Calculated properties

r2SCAN's bands fitted to HSE06's (with spin-orbit coupling) predicts that TiNb3O6 in R-3, No. 148 has an E_g of the adopted band structure in HSE06 with spin-orbit interaction of 1.39 eV.
r2SCAN's bands fitted to HSE06's (with spin-orbit coupling) predicts that As2Se3 in Pnma, No. 62 has an E_g of the adopted band structure in HSE06 with spin-orbit interaction of 1.16 eV.
r2SCAN's bands fitted to HSE06's (with spin-orbit coupling) predicts that BeCdSn2P4 in I-4, No. 82 has an E_g of the adopted band structure in HSE06 with spin-orbit interaction of 1.57 eV.
r2SCAN's bands fitted to HSE06's (with spin-orbit coupling) gives alpha-LiFeO2-type LiInO2 an E_g of the adopted band structure in HSE06 with spin-orbit interaction of 3.39 eV.
r2SCAN's bands fitted to HSE06's (with spin-orbit coupling) predicts that SrCuScTe3 in Cmcm, No. 63 has an E_g of the adopted band structure in HSE06 with spin-orbit interaction of 0.65 eV.
r2SCAN's bands fitted to HSE06's (with spin-orbit coupling) gives ordered CuAlTe0.5Se1.5 in C2, No. 5 an E_g of the adopted band structure in HSE06 with spin-orbit interaction of 2.01 eV.
r2SCAN's bands fitted to HSE06's (with spin-orbit coupling) predicts that Cu2MgSiTe4 in I-42m, No. 121 (temperature: 300, bands: hse06, carriers: electrons, doping: 19) has an E_g of the adopted band structure in HSE06 with spin-orbit interaction of 1.45 eV.
r2SCAN's bands fitted to HSE06's (with spin-orbit coupling) predicts that zircon-type YVO4 (temperature: 900, bands: hse06, carriers: electrons, doping: 19) has an E_g of the adopted band structure in HSE06 with spin-orbit interaction of 4.49 eV.
r2SCAN's bands fitted to HSE06's (with spin-orbit coupling) predicts that Y6WO12 in R-3, No. 148 has an E_g of the adopted band structure in HSE06 with spin-orbit interaction of 4.47 eV.
r2SCAN's bands fitted to HSE06's (with spin-orbit coupling) predicts that stannite-type CuZn2InSe4 has an E_g of the adopted band structure in HSE06 with spin-orbit interaction of 1.37 eV.
r2SCAN's bands fitted to HSE06's (with spin-orbit coupling) predicts that AgGaTe2 in I-42d has an E_g of the adopted band structure in HSE06 with spin-orbit interaction of 0.99 eV.
r2SCAN's bands fitted to HSE06's (with spin-orbit coupling) predicts that Cd2ZnTe3 in Cc, No. 9 has an E_g of the adopted band structure in HSE06 with spin-orbit interaction of 1.46 eV.